{"compound": "orthorhombic cesium nickel oxide Cs₃NiO₃", "space_group": "#38", "method": "r²SCAN", "highest magnetic moment on any atom [μB]": 1.66, "saturation magnetisation μ_0M_s [T]": 0.00, "magnetic energy difference ΔE = E_other − EFM (lowest-energy other order) [meV per magnetic atom]": -4}
{"compound": "CsPbCl3", "space_group": "P21/m", "method": "HSE06", "theoretical direct band gap [eV]": 4.12}